U4PdPt3Au16 (P-43m) was studied in DFT-PBEsol, where its E_form equals -0.06 eV atom⁻¹. Sr3Mg3In8 (Immm) was studied in DFT (r2SCAN), where its E_form equals -0.44 eV atom⁻¹. Measurements on RbHS (R-3m) find a formation enthalpy of -62.4 kcal/mol (298 K). Within PET-OMAD-S (machine-learned potential), RbHS (rubidium hydrosulfide) (Cmcm) is found to have an E_form of -0.79 eV atom⁻¹. Within PET-OMat-S (machine-learned potential), TaNbCrFe (P4mm) is found to have an E_form of -0.07 eV atom⁻¹. Within vdW-DF2, Fr8HfZrTe8 (Amm2) (remark: doubtful: it includes the strain energy of another functional's geometry) is found to have an E_form of -1.08 eV atom⁻¹. Within hybrid DFT (HSE06), LaY5N6 (C2/m) (remark: doubtful: it includes the strain energy of another functional's geometry) is found to have an E_form of -1.79 eV atom⁻¹. YScCSe (R3m) was studied in r2SCAN+rVV10, where its E_form equals -1.38 eV atom⁻¹. SnSi3CGe3 (Amm2) was studied in BEEF-vdW (remark: doubtful: it includes the strain energy of another functional's geometry), where its E_form equals 0.46 eV atom⁻¹.